Q: What does DD-PBE0 on HSE06 geometries give for a defect pair of an interstitial hydrogen atom and hafnium on the silicon site (H(i)–Hf(Si)) in low quartz (silicon dioxide) (charge 0, spin 1/2, about C1 symmetry, nucleus: Si with 4 O at 1.60 to 1.62 Å, 3.7 Å from the atom with the most spin) (remark: this charge is never the stable one)?
A: The net spin on the atom (in its Voronoi cell) is 0.003 electrons.